Calculated properties

(010) orthorhombic Zn2BeO3 surface (Cmc21) by r²SCAN -> ionization potential 6.34 eV
monoclinic ScGaTi2NbSbO12 (Cm) by r2SCAN, of the electrons alone, at long wavelengths -> refraction index 2.283, optical anisotropy Δn 0.191
tetragonal Cu2Be4SiO8 (P42/mcm) by r2SCAN+U -> magnetic moment 0.00 Bohr magnetons per atom
hexagonal YBeSi (P63/mmc) by PBEsol -> electrical resistivity of a square nanowire 8 nm wide at 300 K 27.0 μΩ·cm
monoclinic NiPtO3 (P21/c) by r²SCAN -> shear modulus 97 GPa, tensile modulus 253 GPa
(310) cubic Ir8Pt8BeSi7 surface (F-43m) by r²SCAN -> surface energy σ 2.37 J/m2
rhombohedral Bi7Mo7O30 (R3), temperature: 300 by Boltzmann equation in PET-OMat, on a structure that the potential relaxed and DFT didn't -> MLIP-BTE average phonon linewidth normalized by frequency at 300 K 8.63 %
trigonal Fe2Ni (P-3m1) by r²SCAN -> calculated energy gap 0.00 eV